First-principles data

Formula & Symmetry & System & Theory & Remark & Result \\
\hline
orthorhombic InCaSrN & #63 & (0 0 1)-oriented surface, 14.8 Å thick film & r2SCAN+SOC & - & surface energy σ 0.66 J/m2 \\
monoclinic ZrCu$_2$S$_3$ & #12 & (1 0 0)-oriented surface, 9.1 Å thick film & HISS & - & calculated band gap 2.34 eV \\
trigonal Hf$_3$C$_2$N & #164 & (10-10)-oriented surface, 8.4 Å thick film & vdW-DF-cx & - & density of electronic states g(E) within roughly 0.2 eV on either side of the Fermi level 0.547 states/eV per atom \\
orthorhombic Ga$_2$InN$_3$ & #31 & point defect $\mathrm{Cd_{In}}$, site fraction 1/4 & BEEF-vdW & doubtful: the moment doesn't fit the electron count, so bands are partly filled on this k-mesh & total spin magnetic moment of the cell 0.551 μ_B; largest atomic spin magnetic moment 0.121 μ_B \\